Computed values

Cu2HgSiS2Se2 (space group Fmm2), (110) surface, 11.1 Å film by DFT-HSE06 => computed band gap 0.87 eV
(001)-oriented Zn2NI surface (space group Pnma), d_slab = 11.8 Å by HISS => computed band gap 3.43 eV
SrFeN2, (110)-cut slab, film thickness ~9 Å, plane indexed on the ordered lattice, P replacing the outermost N atoms by DFT-HSE06 => computed band gap 0.00 eV
Ir (space group R-3m), (10-11) surface, 11.7 Å film by DFT-r2SCAN => computed band gap 0.00 eV; vs observed: bulk Ir (phase not stated): band gap = 0 eV (metallic, no gap)
Y6MnSn2, (10-10)-cut slab, film thickness ~14 Å, plane indexed on the ordered lattice, Ge replacing the outermost Sn atoms by DFT-PBEsol => computed band gap 0.00 eV
Ag4Cd2SnPbTe8 (space group Amm2) by DFT-HSE06 => computed band gap 0.00 eV
(100)-oriented In5P2AsSb2 surface (space group Imm2), d_slab = 8.7 Å by DFT-HSE06 => computed band gap 1.57 eV
(010)-oriented TlGeI3 surface (space group Pnma), d_slab = 8.6 Å by DFT-HSE06 => computed band gap 3.06 eV